{"formula": "Ti4Ag3AuGa8", "sg": "I4/mmm, #139", "xc": "MACE-MPA-0 (machine-learned potential)", "lowest optical phonon at the zone centre (negative if imaginary) [cm⁻¹]": 69.94}
{"formula": "Cd2ZnS2Te", "sg": "P3m1", "case": "-0.75% uniaxial strain along [1-100]", "xc": "PET-OMat-S (machine-learned potential)", "volume [Å³/atom]": 27.2}
{"formula": "ZnBr3", "sg": "C2", "xc": "PBEsol", "lowest optical phonon at the zone centre (negative if imaginary) [cm⁻¹]": 30.52, "mean electronic relative permittivity": 3.861, "long-wavelength refractive index (mean over directions)": 1.965}
{"formula": "Zr4TiNbN6", "sg": "Amm2", "xc": "r2SCAN", "volume [Å³/atom]": 11.4}
{"formula": "PbHgSe2", "sg": "Amm2, #38", "xc": "rev-vdW-DF2", "volume [Å³/atom]": 26.4}
{"formula": "LaIrGaSi", "sg": "Cmcm, #63", "xc": "rev-vdW-DF2", "density of states within about 0.2 eV of the Fermi level [states/eV per atom]": 0.664}
{"formula": "Mo4Co2NiPt", "sg": "Pmm2, #25", "xc": "r2SCAN", "volume [Å³/atom]": 13.4}
{"formula": "Mg2Cd2ZnS5", "sg": "Imm2", "xc": "r2SCAN0", "calculated band gap [eV]": 4.09}
{"formula": "BiGaO2S", "sg": "P4mm, #99", "xc": "MACE-MPA-0 (machine-learned potential)", "volume [Å³/atom]": 16.3}
{"formula": "YbRuO3", "sg": "Pnma, #62", "xc": "MACE-MPA-0 (machine-learned potential)", "bulk modulus [GPa]": 196}
{"formula": "CaAl2ZrO6", "sg": "P4/mmm", "xc": "MACE-MPA-0 (machine-learned potential)", "shear modulus (Hill average) [GPa]": 128.6, "Young's modulus (Hill average) [GPa]": 314.5, "elastic constant C11 [GPa]": 344.4, "elastic constant C12 [GPa]": 117.4, "elastic constant C13 [GPa]": 104.6, "elastic constant C33 [GPa]": 357.3}
{"formula": "MgCa2ZnO4", "sg": "Pmm2", "xc": "rev-vdW-DF2", "calculated band gap [eV]": 1.53}